Computed values

InGaZnO₄ in the amorphous state, Zn atom (bonded to 5 O at 1.94 to 2.33 Å), defect-free, quenched sample 5 by HSE06 on r²SCAN geometries (remark: such values missed their lab check; a learned potential made the glass) -> ⁶⁷Zn quadrupole coupling C_Q (eQV_zz/h) -32.7 MHz